According to DFT (r2SCAN), the Sn-Cu pair (Sn_Hf–Cu_i) in monoclinic HfO2 [P2_1/c] (charge -1) has a net Bader charge of one oxygen atom located 4.5 Å from the centre of the defect of -1.35 e.